Calculated properties

r2SCAN run on orthorhombic La₃Cu₄Sn₄ intermetallic (space group Immm) finished: cell volume per atom = 22.9 Å³/atom